Computed values

methylated a-SiO2 (SiOCH model) with 2.8 Si-CH3 and 1.4 OH per nm², bis(ethylcyclopentadienyl)ruthenium adsorbed on a full inhibitor layer of 1,3-diisopropylimidazol-2-ylidene (bound by IiPr + H* → C9H17N2*; 0.7 per nm²), in-plane cell area 1.45 nm² | ωB97M-V//r²SCAN+rVV10 (remark: not checked against measurements; one patch of a glass that a learned potential made; the slab may have a lower form) | molecular ΔE_ads (negative for binding): -0.96 eV